optB88-vdW on rev-vdW-DF2 geometries predicts that an ordered monolayer of the phosphonic acid C10H6F17O3P (R-PO(OH)2 → RPO3* + H2, R = 1H,1H,2H,2H-perfluorodecyl) on bare Ag(111) (3.47 molecules per nm², 1 per cell) (remark: not checked against measurements; noisy by about 0.05 eV) has a Φ_bare of 4.77 eV.
rev-vdW-DF2 predicts that the reaction AlCpI* → AlI* + (Cp)* on Al/Cu-terminated θ-CuAl2(101) has an Al-C bond length in the transition state (breaking bond) of 2.69 Å, an abs(ν_imag) at the TS, rigid slab of 54 cm⁻¹, a net charge on the adsorbate at the saddle point (Bader partitioning) of -0.33 e and a ZPE correction to the forward barrier of -0.02 eV.
r²SCAN gives N on O's site near the interface of Al2O3 on GaN(0001) (1.1 Å into the amorphous Al2O3 from interface 2, the N face, (000-1), of GaN against Al2O3, at a site bonded to 3 Al) (remark: one site in one model; one charge is only metastable; the same calculation in HSE06 missed its lab check) a thermodynamic charge-state transition energy (+1/0) from the valence band top of GaN of -0.13 eV.
r²SCAN gives Ir_Pb in Pb2ZrTiO6 (R3m) (3a site, CN = 9 (O), d_avg = 2.77 Å) a Bader charge on Ir for defect charge state q = +4 of 2.16 e, a Bader charge on Ir for defect charge state q = +2 of 1.57 e, a Bader charge on Ir for defect charge state q = +1 of 1.23 e, a Bader charge on Ir for defect charge state q = 0 of 0.87 e and a Bader charge on Ir for defect charge state q = -1 of 0.51 e.